Simulation summary

crystal  space group  method  E<sub>form</sub> [eV per atom]
F<sub>8</sub>ISc<sub>3</sub>  Amm2, no. 38  r2SCAN  -3.92
Br<sub>3</sub>Cs<sub>2</sub>Ga<sub>2</sub>I<sub>3</sub>  R3m, no. 160  r²SCAN+rVV10  -1.24